Simulation summary

Within DFT (r2SCAN), Ru at the Ir(111)/bcc Ta(110) coincidence interface (0.77 nm² of interface per solute atom, supercell with 6:5 surface cells, rotation angle 19.5°, in-plane strains in Ta of 0.8% and -1.3%) (remark: not checked against measurements; an idealized interface, with no sites tried inside the Ta; the conductor would break within itself first) is found to have a fracture-surface segregation energy of a solute in Ir, from a bulk substitutional site to the Ir fracture surface, negative if bound of -0.11 eV.
Ti at the Σ9 (114)[1-10] symmetric tilt grain boundary in fcc Ir (one solute atom per 1.25 nm²) was studied in DFT (r2SCAN) (remark: not checked against measurements; the parted cell's thin grains changed as it relaxed), where its ΔE_seg,FS from substitutional bulk Ir, minimum-energy site on either fracture surface, negative if bound equals -0.62 eV.